Simulation summary

Q: What does DFT-r2SCAN give for NbW [Cmmm]?
A: The heat of formation is 0.0 eV per atom.

Q: What does PET-MAD-S 1.6 (machine-learned potential) give for wurtzite Si$_{0.5}$Ge$_{0.5}$ (starting prototype: wurtzite)?
A: The heat of formation is 0.0 eV per atom.